1. beta-Si3N4, oxygen–oxygen complex (O_i–O_i), charge -1, spin 1/2, about C1 symmetry, nucleus: Si with 1 O at 1.59 Å and 3 N at 1.69 to 1.71 Å, 1.71 Å from the atom with the most spin: r2SCAN on HSE06 geometries (remark: the isotropic part lacks core polarization) ²⁹Si Fermi contact term 22.2 MHz, b(²⁹Si) (A∥ = a + 2b) -1.75 MHz
2. diamond cubic Si (Fd-3m, No. 227), tin–vacancy pair (V_Si–Sn_Si), charge -1, spin 1/2, about C2h symmetry, nucleus: Si with 4 Si at 2.36 to 2.39 Å, 3.93 Å from the atom with the most spin, mean of 4 alike: r2SCAN on HSE06 geometries (remark: sensitive to the k-mesh; the isotropic part lacks core polarization) ²⁹Si Fermi contact term -10.2 MHz, b(²⁹Si) (A∥ = a + 2b) -1.72 MHz